* Nb (Im-3m), +2% biaxial strain in the (001) plane, other dimensions held: SevenNet-0 (machine-learned potential) ΔE vs. the undeformed cell 15.79 meV/atom, average of the two in-plane principal stresses (tension taken as positive) 6.574 GPa
* AlGaNP (R3m, rhombohedral): MACE-MPA-0 (machine-learned potential) incompressibility 88 GPa